First-principles data

B2GP-PLYP-D3(BJ)//ωB97X-D3(BJ) predicts that gaseous FeCl2(CO) (name: carbonyldichloroiron) (remark: not checked against measurements; spin-contaminated) has an adiabatic electron affinity (AEA) of 1.99 eV and a VDE (anion) of 2.70 eV.
ωB97M-V//ωB97X-D3(BJ) gives gaseous Ru(Me-amd)2 (name: bis(N,N'-dimethylacetamidinato)ruthenium) (remark: not checked against measurements; the double hybrid and the other functionals disagree; more diffuse functions might bind the anion more) an adiabatic electron affinity (AEA) of 0.19 eV.
PBE0-D3(BJ)//ωB97X-D3(BJ) predicts that gaseous AlMe2(iBu) (name: isobutyldimethylaluminium) (remark: not checked against measurements; the ion is at best metastable) has an adiabatic electron affinity (AEA) of 0.05 eV and a VDE (anion) of 0.75 eV.
B2GP-PLYP-D3(BJ)//ωB97X-D3(BJ) gives gaseous GaEt3 (name: triethylgallium (TEGa)) (remark: not checked against measurements; the ion is at best metastable) an adiabatic electron affinity (AEA) of -0.08 eV and a VDE (anion) of 0.67 eV.